Simulation summary

| compound | space group | case | theory | theoretical bandgap energy [eV] |
|---|---|---|---|---|
| Ge1 Os1 Sc1(10-10) slab | P-62m, hexagonal | 18.0 Å thin film | r²SCAN | 0.0 |
| Co1 I1 Te1 | Pmmn, orthorhombic | - | rVV10 | 0.0 |
| Al1 As2 In2 Sb1(100) slab | I-4m2, tetragonal | 10.8 Å thin film | GGA-PBEsol | 0.4 |
| delafossite copper indium oxide | R-3m, rhombohedral | - | HSE | 1.7 |